DFT results

DFT-PBEsol gives the (010) monoclinic GaAl3N2P2 surface (Cm, no. 8) (t_film = 8.6 Å) a surface energy of 0.40 J/m2. DFT-PBEsol predicts that the (001) tetragonal ScHf4N4 surface (I4/m, no. 87) (t_film = 6.7 Å) has a surface energy of 1.70 J/m2.